First-principles data

- cubic ordered Zn0.25Cd0.75Te (space group P-43m): vdW-DF-cx (remark: doubtful: it includes the strain energy of another functional's geometry) mixing energy relative to ZnTe and CdTe in the R3m structure 6.798 meV per atom
- monoclinic ordered Zn0.5Cd0.5Te (space group Pm): SevenNet-0 (machine-learned potential) mixing energy relative to ZnTe and CdTe in the R3m structure 7.587 meV per atom